Computed values

RPBE + Boltzmann transport with electron-phonon scattering run on cubic Li₂PtGa [F4̄3m, #216] (remark: the same calculation in r2SCAN missed its lab check) finished: resistivity due to electron-phonon scattering at 295 K = 9.74 μΩ-cm, λ_mfp at 295 K, from ρλ/ρe-ph = 9.26 nm
r2SCAN+rVV10//rev-vdW-DF2 run on SiH₂F_ads → SiHF_ads + H_ads on silicon-terminated NbSi₂(101̄2) (remark: not checked against measurements; the surface itself rearranges) finished: energy of reaction with all species adsorbed separately = -0.44 eV
HSE06 on r2SCAN geometries run on amorphous In-Ga-Zn oxide (In:Ga:Zn = 4:2:3), In atom (bonded to 4 O; to 5 O without the defect; 3.92 Å from the defect) at an O vacancy (charge +2; the missing O was bonded to 2 In, 1 Ga and 1 Zn; nearest metals Zn at 1.8 Å, Ga at 2.5 Å, In at 2.6 Å, In at 2.7 Å and Zn at 3.5 Å) (remark: such values missed their lab check, which had only other elements; a learned potential made the glass; the structure isn't a minimum in HSE06) finished: ¹¹⁵In quadrupolar coupling constant C_Q = -381 MHz
DFT-r2SCAN run on cubic aluminum (Al) [Fm3̄m, #225], (111) cleavage with Cr replacing Al atoms at the fracture plane, 3.63 Cr atoms/nm² (1 per 4 primitive surface cells), charge-neutral supercell, cleaved between atomic layers 2.30 Å apart finished: rigid decohesion energy at an opening of 0.25 Å = 0.167 J m-2, rigid decohesion energy at an opening of 0.45 Å = 0.437 J m-2, rigid decohesion energy at an opening of 0.5 Å = 0.510 J m-2, rigid decohesion energy at an opening of 0.65 Å = 0.725 J m-2, rigid decohesion energy at an opening of 0.9 Å = 1.039 J m-2, rigid decohesion energy at an opening of 1.4 Å = 1.470 J m-2
PBEsol + Boltzmann transport with a constant mean free path run on half-Heusler MgAuSn [F-43m], r2SCAN structure (remark: the same calculation in r2SCAN missed its lab check) finished: ordinary low-field Hall coefficient RH at 295 K (negative for electrons) = 2.24 ×10⁻¹⁰ m³/C
RPBE//r2SCAN+rVV10 run on rearranged form of amorphous Al2O3 with F, after replacing 0.9 O per nm² by 2 F each, reaction O(surface) + F2(g) → 2 F(surface) + 1/2 O2(g), 1.11 nm² cell (remark: not checked against measurements; one patch of a glass that a learned potential made) finished: ΔEr averaged over coverage from 0 to this value = -4.27 eV
ωB97M-V//ωB97X-D3(BJ) run on appearance of Br⁺ from gaseous BrNO under electron impact (co-products: NO + 2 e⁻) (remark: not checked against measurements) finished: reaction threshold energy from thermochemistry at 0 K = 12.69 eV
PBE0-D3(BJ) run on the gas-phase reaction SrI2 → SrI + I (remark: not checked against measurements) finished: BDE at 298 K = 342.8 kJ mol⁻¹, ΔS_rxn at 298 K and 1 bar = 114 J/(mol K)
r2SCAN+rVV10 run on SF₄ adsorbed on silanol-terminated α-quartz SiO₂(0001), 9.7 geminal Si–OH nm⁻², molecular adsorbate, areal density 0.70 nm⁻² finished: shortest non-bonded adsorbate S to surface O distance = 2.98 angstrom, largest S-F bond length change upon adsorption = 0.038 angstrom
LAK on r2SCAN geometries run on amorphous Ga-Zn oxide (Ga:Zn = 2:1), O atom (bonded to 3 Ga; 3.27 Å from the defect) at an O vacancy holding two H (charge +2; as one H on metal and a hydroxyl; the missing O was bonded to 3 Ga; nearest metals Ga at 1.6 Å, Ga at 2.0 Å, Ga at 2.3 Å, Zn at 3.1 Å and Ga at 3.2 Å) (remark: such values missed their lab check; a learned potential made the glass) finished: C_Q (e²qQ/h) of ¹⁷O = 4.64 MHz
HSE06 on r2SCAN geometries run on InGaZnO₄ quenched into the amorphous state at 270 K ps⁻¹, H atom (neighbours Zn at 1.62 Å (which has 3 O), Zn at 1.65 Å (2 O); nearest O at 2.71 and 2.84 Å) at an O vacancy holding two H (charge 0; as two H on metals; the missing O was bonded to 3 Zn; nearest metals Zn at 1.6 Å, Zn at 2.1 Å, Zn at 2.3 Å, Zn at 3.1 Å and In at 3.7 Å) (remark: such values missed their lab check, which had only other elements; a learned potential made the glass) finished: quadrupolar coupling C_Q(²H) = 0.073 MHz, ηQ = 0.47
r2SCAN+rVV10 run on Sc-doped wurtzite AlN with Sc on 33.3% of cation sites, (0001) film, +1% biaxial strain, Al₃₂Sc₁₆N₄₈ SQS cell, homogeneous polarization switching via the h-BN-like structure finished: switched charge density along c divided by two (Ps) = 103.2 μC/cm2, mean displacement of the anion sublattice relative to the cation sublattice = 0.975 angstrom, path-averaged Z* per anion = -3.06 e
B3LYP-D4/C-PCM with 12 explicit outer waters run on aqueous [VOF4(H2O)]²⁻, octahedral, doublet finished: mean length of the V–F bonds = 1.942 angstrom, mean V–oxo bond distance = 1.600 angstrom, average vanadium–water bond length = 2.433 angstrom, number of H-bonds donated by the solute to the outer waters = 2, number of hydrogen bonds accepted from outer-sphere water molecules = 9
a collision-limit estimate on r2SCAN-D4//PBE0-D3(BJ) run on the gas-phase reaction [Ti(CF3)4]2 → 2 Ti(CF3)4 (remark: not checked against measurements; the functionals disagree widely; a species has a lower, rearranged form) finished: log10 of the upper limit to the high-pressure-limit rate constant (s⁻¹) at 200 °C = 1.7, log10 of the upper limit to the high-pressure-limit rate constant (s⁻¹) at 300 °C = 5.2, log10 of the upper limit to the high-pressure-limit rate constant (s⁻¹) at 400 °C = 7.6
PBEsol on rescaled r2SCAN geometries run on cubic copper (Cu) [Fm3̄m, #225], (111) cleavage with Te replacing Cu atoms at the fracture plane, 4.52 Te atoms/nm² (1 per 4 primitive surface cells), charge-neutral supercell, cleaved between atomic layers 2.06 Å apart (remark: the same calculation in r2SCAN missed its lab check) finished: E_seg per Te atom (bulk → relaxed cleavage surface, negative values weaken cohesion) = -2.59 eV, relative change in relaxed cleavage energy compared with the pristine crystal = -57.4 %
DFT-PBEsol run on Rh(111) with 25% of its top-layer atoms replaced by Bi (remark: the added element's arrangement is assumed) finished: workfunction = 4.3 eV
DFT-r2SCAN run on one Cl atom replacing one O atom in amorphous In-Ga-Zn oxide (In:Ga:Zn atomic ratio 5:1:6), charge -1, as a chloride ion, with two electrons trapped near it, with Cl bonded to In at 2.67 Å, Zn at 2.73 Å, Zn at 2.75 Å, In at 2.76 Å, In at 2.81 Å (remark: a learned potential made the glass; the ion has left its site, so it's more like an interstitial near a neutral vacancy; in a larger cell the conduction band may take its electrons) finished: highest local vibrational mode frequency of the defect (harmonic, frozen host) = 254 cm⁻¹, q_Bader of that Cl = -0.70 e
r2SCAN with half a core hole run on a-In–Ga–Zn–O with cation ratio In:Ga:Zn = 2:1:1, O atom (neighbours Zn at 1.98 Å (which has 5 O), In at 2.02 Å (5 O), In at 2.15 Å (6 O); 3.02 Å from the defect) at an O vacancy (charge 0; the missing O was bonded to 2 In and 1 Ga; nearest metals Ga at 1.6 Å, In at 1.9 Å, In at 2.6 Å, Zn at 2.7 Å and Zn at 2.9 Å), broadened by 1 eV, energy scale aligned to the experimental peak of ZnO (remark: not checked against measurements; a learned potential made the glass) finished: σ_peak (O K-edge absorption, 1st of 3 peaks) = 0.98 Mb, maximum cross-section σ_max of O K-edge absorption peak 2 of 3 = 0.68 Mb, O K-edge XANES intensity at the top of peak 3 of 3 (as a cross section) = 0.80 Mb
transition-state theory on r2SCAN+rVV10 run on single Mo adatom on the Ta_0.75Zn_0.25 top layer of Ta(110) (remark: not checked against measurements; the added element's arrangement is assumed; the prefactor is assumed, and may be tenfold off) finished: Γex per path for adatom exchange with a surface atom at 25 °C = 1.2e-06 s⁻¹, Γex per path for adatom exchange with a surface atom at 100 °C = 0.0073 s⁻¹, Γex per path for adatom exchange with a surface atom at 250 °C = 140 s⁻¹, Γex per path for adatom exchange with a surface atom at 400 °C = 34000 s⁻¹
a collision-limit estimate on PBE0-D3(BJ) run on the gas-phase reaction PPh3 → PPh2 + Ph (remark: not checked against measurements) finished: log10 of the upper limit to the high-pressure-limit rate constant (s⁻¹) at 200 °C = -15.8, log10 of the upper limit to the high-pressure-limit rate constant (s⁻¹) at 300 °C = -9.4, log10 of the upper limit to the high-pressure-limit rate constant (s⁻¹) at 400 °C = -4.9
HISS + transition-state theory with r2SCAN prefactors run on V_O in amorphous In-Zn-O (In:Zn = 1:2 at. ratio), 156-atom supercell, sample 3 (remark: a learned potential made the glass; not checked against measurements) finished: activation energy of the defect's diffusivity at charge +2, 100 to 400 °C = 1.47 eV, common logarithm of the pre-exponential diffusion constant D₀ in cm² s⁻¹, charge state +2, 100 to 400 °C = -0.8
r2SCAN+rVV10 run on a 4-atom Sn cluster on W(110), unreacted with the surface (remark: this method missed its lab check) finished: energy of the heaped or upright form less the flat-lying form = 1.67 eV
ωB97M-V//ωB97X-D3(BJ) run on gas-phase dissociation SiMe2(OEt)⁻ → SiMe2⁻ + OEt (remark: not checked against measurements; a structure keeps a stray imaginary mode) finished: ΔE of dissociation at 0 K = 4.29 eV
rev-vdW-DF2 with HSE06 band edges run on FeSi-type RuSi [P213], interstitial C, with the pure elements as reservoirs (remark: an unsure finite-size correction; a lower state may be missing; not checked against measurements) finished: midgap formation energy = 3.98 eV, preferred defect charge q with the electron chemical potential at mid-gap = 0.00 e